When the H-transfer step from adsorbed CH2CHCH2 to the Mo(111) surface, CH2CHCH2* → CH2CCH2* + H* is calculated with optB88-vdW//rev-vdW-DF2 (remark: the same calculation in rev-vdW-DF2 missed its lab check), the activation barrier from the adsorbed reactant is 0.81 eV.